Simulation summary

| crystal | symmetry | system | method | vacuum work function [eV] |
|---|---|---|---|---|
| L12 Ni3Si(211) surface | - | spin-unpolarized | r²SCAN | 4.79 |
| RhZn6 | C2/c | (112) surface | r2SCAN+rVV10 | 4.44 |
| monoclinic Th4B2C4O(111) surface | C2/m | - | r²SCAN | 2.37 |
| hexagonal Laves phase MgIr2(10-11) surface | - | - | GGA-PBEsol | 4.47 |